* methyl-functionalized amorphous SiO2 (model of SiOCH) with 2.8 Si-CH3/nm² and 1.4 OH/nm², reaction O-[C4H12NSi]* + Ru(EtCp)2 → O-Ru(EtCp)* + [C4H12NSi]EtCp (Ru(EtCp)2 = bis(ethylcyclopentadienyl)ruthenium) at a full inhibitor layer of bis(dimethylamino)dimethylsilane (bound by SiMe2(NMe2)2 + H* → SiC4H12N* + C2H7N; 0.7 per nm²), in-plane cell area 1.45 nm², pressure of the gas 10 Pa: transition-state theory on r²SCAN+rVV10 (remark: not checked against measurements; a higher saddle may lie on the way; from a constrained structure, not a true saddle; one patch of a glass that a learned potential made; the slab may have a lower form; with estimated vibrations) lg(A/s⁻¹) for the forward reaction of the adsorbed reactant, T = 250 °C 13.2, common logarithm of the forward reaction rate coefficient (per second, from the adsorbed state) at 250 °C -23.7
* titanium monosilicide (Pnma), carbon interstitial, energetically preferred site, surrounded by 2 Si and 4 Ti, C chemical potential from diamond: r²SCAN (remark: not checked against measurements) E_sol (no ZPE) 1.66 eV
* wurtzite aluminum nitride, hydrogen interstitial paired with a carbon-on-nitrogen substitution, charge-state-specific ground-state geometry: HSE06 (remark: not checked against measurements) relaxation volume ΔV_rel of the 0 charge state 4.8 Å^3, rate of change of formation energy with (001) in-plane biaxial tensile strain at charge 0 -76 meV/%, rate of change of the formation energy with uniaxial-stress tensile strain along [100], q = 0, lowest value over orientations -57 meV/%, dE_f/dε for uniaxial stress ∥ [100] (ε > 0 in tension, q = 0, max. over orientations) -12 meV/%
* adlayer of Cp on Ru/Si-terminated CsCl-type RuSi(110), cell cross-section 0.97 nm^2: optB88-vdW//rev-vdW-DF2 (remark: not checked against measurements) mean energy of formation per adsorbate from CH4(g) and H2(g) at 1.0 per nm² 5.18 eV, mean energy of formation per adsorbate from CH4(g) and H2(g) at 2.1 per nm² 5.14 eV, mean energy of formation per adsorbate from CH4(g) and H2(g) at 3.1 per nm² 5.36 eV, mean energy of formation per adsorbate from CH4(g) and H2(g) at 4.1 per nm² 5.47 eV
* amorphous Ta36Si14N50 with one Ta atom replaced by Nb, avg. over sites: RPBE on r²SCAN geometries (remark: not checked against measurements; a learned potential made the glass; only 1 site gave a value) substitution energy relative to bulk Nb and bulk Ta 0.01 eV
* gas-phase dissociative ionization e⁻ + PhNO2 → C6H4NO2⁺ (SMILES O=[N+]([O-])c1[c]cccc1) (rearranged) + H + 2 e⁻, parent molecule: nitrobenzene: B2GP-PLYP-D3(BJ)//ωB97X-D3(BJ) (remark: this method's mean absolute error is over its lab check's limit) thermochemical threshold Eth(0 K) 12.49 eV
* NH2- and NH-covered beta-phase Si3N4(0001) (6.0 and 6.0 per nm², respectively), O atom (in C4H10AlO; bonded to C and Al; accepting 3 H bonds from N) of the adsorbed product of the step N-H* + AlMe2(OiPr) → N-AlMe(OiPr)* + CH4, coverage 0.67 × 10¹⁴ cm⁻²: HSE06 ΔSCF on r²SCAN+rVV10 geometries (remark: not checked against measurements; the product may have lower forms) BE(O 1s) − BE(O 1s of O bonded to C and Al in AlMe2(OiPr) gas) -2.05 eV
* bare Mo(110), surface Mo atom (bonded to H and 10 Mo, and to C of the adsorbate; level with the adsorbate-free surface's top heavy atom) beside reacted thiophene (rearranged), coverage 0.89 per nm²: PBEsol ΔSCF on r²SCAN+rVV10 geometries (remark: its lab check passed, but had no case like this; other products may be lower) BE(Mo 3d5/2) relative to the Fermi edge with single-line experimental calibration 227.83 eV, ΔBE(Mo 3d5/2) vs. the substrate peak -0.07 eV
* amorphous indium gallium zinc oxide with an atomic ratio of In:Ga:Zn = 4:1:1, In atom (neighbours O at 2.12, 2.14, 2.18, 2.19, 2.20 and 2.28 Å; nearest metal In at 3.13 Å; 2.72 Å from the defect) at interstitial H (charge 0; as H on metal; nearest metals Zn at 1.7 Å, In at 2.7 Å, In at 2.7 Å, In at 2.8 Å and In at 3.0 Å): LAK on r²SCAN geometries (remark: a learned potential made the glass; this form is never the stable one in HSE06) s-like net spin within the atom's PAW radius -0.003 electrons, p contribution to the atom's net spin in its projector augmented-wave (PAW) sphere -0.004 electrons, d-orbital spin population in the atom's PAW sphere -0.001 electrons
* gas-phase reaction SbH2(NMe2) → SbH3 + MeN=CH2: CCSD(T)//PBE0-D3(BJ) (remark: not checked against measurements) reaction enthalpy ΔHr at T = 298 K 69.7 kJ mol⁻¹
* a shorted capacitor of polar (Pca21) ZrO2 (001) between B-ended ZrB2(0001) electrodes, 8 cation planes thick, AlB2-type ZrB2 strained to fit the film, abrupt single-domain model, polarization counted from cubic fluorite, planes counted from the interface that the polarization points away from: r²SCAN+rVV10 (remark: not checked against measurements) LDOS at EF (cation plane 7) 0.0026 per eV per cation, LDOS at EF (cation plane 8) 0.057 per eV per cation
* amorphous HfO2 surface with an OH density of 6.7 nm⁻², MoO2Cl2 adsorbed on a full inhibitor layer of butanethiol (bound by BuSH + OH* → C4H9S* + H2O; 3.3 per nm²), less one molecule per cell,, simulation cell cross-section 1.19 nm²: transition-state theory on rev-vdW-DF2//r²SCAN+rVV10 (remark: not checked against measurements; one patch of a glass that a learned potential made; with estimated vibrations) Ea(molecular desorption, 400 °C) in the Arrhenius rate law 0.99 eV, log10(k_des/s⁻¹) for molecular desorption at 250 °C 8.7, log10(k_des/s⁻¹) for molecular desorption at 400 °C 10.9, log10(k_des/s⁻¹) for molecular desorption at 550 °C 12.2
* TiN(111), with a full layer of O in the places of the next N, and H on one O in three, bis(cyclopentadienyl)dihydridomolybdenum adsorbed, 0.93 nm² cell: r²SCAN+rVV10 Δμ per cell on adsorption (positive for positive end outward) 0.18 e Å, work function change upon adsorption -0.35 eV, ZPE correction to E_ads 0.04 eV, ΔS_ads^harm at 250 °C, 1 bar -183 J/(mol K)
* uncovered (0001) face of ruthenium, surface Ru atom (bonded to H and 9 Ru; level with the adsorbate-free surface's top heavy atom; one of 3 alike) beside the adsorbed product of the step H2O → OH* + H* (H2O dissociates at a bond to H), coverage 0.99 × 10¹⁴ cm⁻²: r²SCAN ΔSCF on r²SCAN+rVV10 geometries (remark: the product may have lower forms) BE(Ru 3d5/2) relative to the Fermi edge with single-line experimental calibration 279.70 eV, ΔBE(Ru 3d5/2) vs. the substrate peak -0.29 eV, Ru 3d5/2 BE shift from the substrate line (initial-state part only) -0.22 eV, Ru 3d5/2 core-level shift from the substrate line (final-state part only) -0.07 eV
* Me3SiCl on pristine RuO2(110), 0.85 intact molecules per nm²: rev-vdW-DF2 (remark: the same calculation in r2SCAN+rVV10 missed its lab check; at best metastable, as a reacted form is lower in r2SCAN+rVV10) Ead (negative values indicate attraction to the surface) -1.30 eV
* diamond cubic Si (Fd-3m), Al on Si's site next to interstitial Fe, charge 0, spin 3/2, about Cs symmetry: HSE06 summed spin population Σρ(Al) 0.04 electrons, summed spin population Σρ(Fe) 2.77 electrons, summed spin population Σρ(Si) 0.19 electrons